Simulation summary

cubic MgRhSb (space group F-43m); r2SCAN+rVV10; ΔE<sub>f</sub>: -0.56 eV/atom
orthorhombic Ca<sub>27</sub>Mn<sub>4</sub>SnO<sub>32</sub> (space group Cmmm); r2SCAN+U; ΔE<sub>f</sub>: -3.03 eV/atom
Na2Ta7Nb2C9 (space group I4/mmm); r2SCAN; ΔE<sub>f</sub>: -0.55 eV/atom
ScNiPt2 (space group P4/mmm); r2SCAN; ΔE<sub>f</sub>: -0.94 eV/atom
rock-salt cesium bromide (space group Fm-3m); r2SCAN+rVV10; ΔE<sub>f</sub>: -2.02 eV/atom [experiment: CsBr (CsCl type, Pm-3m): formation enthalpy -94.3 kcal/mol (298 K)]
orthorhombic zinc sulfide (ZnS) (space group Cmcm); rev-vdW-DF2; ΔE<sub>f</sub>: -0.57 eV/atom [experiment: ZnS (phase not stated): formation enthalpy -206 kJ/mol (298 K)]
orthorhombic BiNb<sub>2</sub>S<sub>4</sub> (space group Pmc2<sub>1</sub>); r2SCAN+rVV10; ΔE<sub>f</sub>: -1.05 eV/atom
AgTa7S14 (space group P63/m); r2SCAN; ΔE<sub>f</sub>: -1.15 eV/atom
Hf3SnSi4O16 (space group P-4m2); r2SCAN; ΔE<sub>f</sub>: -3.16 eV/atom
trigonal Cu<sub>6</sub>PtTe<sub>6</sub> (space group P-31m); r2SCAN+rVV10; ΔE<sub>f</sub>: -0.05 eV/atom
CuS (space group R-3m), no spin; r2SCAN; ΔE<sub>f</sub>: -0.10 eV/atom [experiment: CuS (P63/mmc): formation enthalpy -53.1 kJ/mol (298 K)]
Ni2TmP2 (space group I4/mmm, #139); r2SCAN; ΔE<sub>f</sub>: -1.09 eV/atom
tetragonal Fe<sub>8</sub>B<sub>2</sub>Sb (space group P422); r2SCAN; ΔE<sub>f</sub>: 0.04 eV/atom
tetragonal Na<sub>2</sub>Ca(O<sub>2</sub>)<sub>2</sub> (space group I-42d); HSE06; ΔE<sub>f</sub>: -1.48 eV/atom
tetragonal Pt<sub>4</sub>Cu<sub>3</sub>Ga (space group I4/mmm); r2SCAN; ΔE<sub>f</sub>: -0.35 eV/atom
triclinic NaMg<sub>6</sub>AlGe<sub>3</sub>O<sub>13</sub>(OH)F (space group P-1); r2SCAN; ΔE<sub>f</sub>: -2.56 eV/atom
NbNi2Si2 (space group I4/mmm); r2SCAN; ΔE<sub>f</sub>: -0.60 eV/atom
orthorhombic Ga<sub>3</sub>SeS<sub>2</sub> (space group Cmcm); HSE06; ΔE<sub>f</sub>: -0.74 eV/atom
monoclinic CrSnO<sub>4</sub>F<sub>2</sub> (space group C2/m); r2SCAN+rVV10; ΔE<sub>f</sub>: -2.00 eV/atom
GdGe39SbTe8Se31 (space group P1); r2SCAN; ΔE<sub>f</sub>: -0.17 eV/atom
BaPbBi4NiTiSi12O36 (space group P312); r2SCAN; ΔE<sub>f</sub>: -2.58 eV/atom
PbHgHf2N (space group P3m1, #156); r2SCAN; ΔE<sub>f</sub>: -0.73 eV/atom
TiBaN2 (space group P4/nmm, #129); r2SCAN; ΔE<sub>f</sub>: -1.53 eV/atom
tetragonal TaNi<sub>5</sub>Te<sub>2</sub> (space group I4/mmm); r2SCAN+rVV10; ΔE<sub>f</sub>: -0.27 eV/atom
rhombohedral Ga<sub>2</sub>SbSe<sub>2</sub> (space group R-3m); r2SCAN+D4; ΔE<sub>f</sub>: -0.50 eV/atom
rhombohedral MgV<sub>2</sub>F<sub>12</sub> (space group R-3); r2SCAN+U+rVV10; ΔE<sub>f</sub>: -3.02 eV/atom
orthorhombic CsMgH<sub>3</sub>; r2SCAN+rVV10; ΔE<sub>f</sub>: -0.36 eV/atom
HfNi3 (space group P63/mmc); r2SCAN; ΔE<sub>f</sub>: -0.49 eV/atom
rhombohedral SrCa<sub>4</sub>Ni<sub>18</sub> (space group R3m); r2SCAN; ΔE<sub>f</sub>: -0.04 eV/atom
AgIn5Hf2(BO3)8 (space group P-1); r2SCAN; ΔE<sub>f</sub>: -2.46 eV/atom
orthorhombic FeVW<sub>6</sub>Se<sub>16</sub> (space group Pmm2); r2SCAN+rVV10; ΔE<sub>f</sub>: -0.56 eV/atom
trigonal Ti<sub>5</sub>Nb<sub>4</sub>Pt<sub>6</sub>B<sub>18</sub> (space group P-3m1); r2SCAN; ΔE<sub>f</sub>: -0.75 eV/atom